formula	symmetry	theory	remark	result
Ga (010) on NaF (001) (rock salt structure)	-	r²SCAN+rVV10 with HSE06 band edges	-	electron barrier 4.43 eV
Ba2PCl (0001) (R-3m) covered by Ba2ZnAs2 (110) (Ibam)	-	r²SCAN+rVV10 with HSE06 band edges	-	valence offset (film less substrate) 1.04 eV; conduction offset (film less substrate) 0.340 eV
ZrSe2 (0001) (P-3m1) with a CuS (0001) (P63/mmc) overlayer, lattice match 2	-	r²SCAN+rVV10	-	shortest distance across 2.49 Å
P-6m2 WN(10-12) on I4/mmm Ba2ZrO4(001), fit 2	-	r²SCAN+rVV10	-	shortest distance across 1.91 Å; interface dipole 3.46 eV
I41/amd Sn(100) on F-43m AlAs(110)	-	r²SCAN+rVV10	-	shortest distance across 2.65 Å; interface dipole -0.593 eV
MgCdZn2S4 (magnesium cadmium zinc sulfide)	I-4	DFT (r2SCAN)	-	bulk modulus 69 GPa
InN (11-20) (P63mc) covered by Sr3As4 (110) (Fdd2)	-	r²SCAN+rVV10 with HSE06 band edges	-	valence offset (film less substrate) 0.965 eV; conduction offset (film less substrate) 1.41 eV
Cr3C (010) (Pnma) with a TaSb2 (001) (C2/m) overlayer	-	r²SCAN+rVV10	-	work of separation 4.48 J/m²; shortest distance across 2.38 Å; contact potential -0.903 eV
MnTiO3 (01-12) (R-3) covered by ZrO2 (110) (Fm-3m)	-	r²SCAN+rVV10 with HSE06 band edges	-	valence offset (film less substrate) -1.62 eV; conduction offset (film less substrate) 0.0231 eV
SiSe2 (110) (Ibam) with an Y4C5 (100) (Pbam) overlayer	-	r²SCAN+rVV10	-	shortest distance across 2.79 Å; interface dipole -1.54 eV
1L α-In2Se3 (octahedral In down) contacted by Bi (0001)	-	r²SCAN+rVV10	-	unrelaxed work of separation 0.333 J/m²; spacing 3.13 Å; work function of the contact 4.22 eV; change of vacuum level on adding the sheet -0.422 eV
Cd (0001) on Al2O3 (0001) (corundum structure)	-	r²SCAN+rVV10 with HSE06 band edges	-	electron barrier 4.72 eV
CaTe (100) (Fm-3m) with a Nb3Al2C (100) (P4132) overlayer	-	r²SCAN+rVV10	-	shortest distance across 2.40 Å; interface dipole 1.00 eV
Ca (100) (Fm-3m) on a Ca2Ge (001) (Pnma) substrate	-	r²SCAN+rVV10 with HSE06 band edges	this method failed a lab check: a barrier's change between two metals on one substrate	electron barrier 0.330 eV; hole barrier 0.365 eV
Ti3TaC4 (titanium tantalum carbide)	Pm-3m	DFT (r2SCAN)	-	bulk modulus 286 GPa
AlN (11-20) (P63mc) covered by MgPdF6 (01-12) (R-3)	-	r²SCAN+rVV10 with HSE06 band edges	-	valence offset (film less substrate) -1.85 eV; conduction offset (film less substrate) -3.26 eV
ErSi/Ge (111) Schottky contact	-	DFT (r2SCAN)	-	interface energy 0.488 J/m²
AlF3 (0001) (R-3c) with a SiC2N4 (111) (Pn-3m) overlayer	-	r²SCAN+rVV10	-	work of separation 1.10 J/m²; shortest distance across 1.70 Å; interface dipole -1.70 eV
KNdTe2 (0001) (R-3m) with a CaF2 (111) (Fm-3m) overlayer	-	r²SCAN+rVV10	-	work of separation 0.171 J/m²; shortest distance across 2.68 Å; interface dipole 0.0599 eV
6H SiC (0001)B covered by RbDyO2 (0001) (R-3m)	-	r²SCAN+rVV10 with HSE06 band edges	4f levels left out	valence offset (film less substrate) 0.623 eV; conduction offset (film less substrate) 2.74 eV
Fm-3m Ag(111) on C2/c Al2Ge2O7(11-1)	-	r²SCAN+rVV10	this method failed a lab check: work of separation	work of separation 0.522 J/m²
CaO (100) (Fm-3m) with an InN (10-10) (P63mc) overlayer	-	r²SCAN+rVV10	-	work of separation 1.15 J/m²; shortest distance across 2.24 Å; interface dipole 1.97 eV
CdIn3	P63/mmc	DFT (r2SCAN)	-	formation energy 0.0 eV per atom
ZrO2 (100) (P42/nmc) with a TaS2 (0001) (P63/mmc) overlayer	-	r²SCAN+rVV10	this method failed a lab check: work of separation	work of separation 0.465 J/m²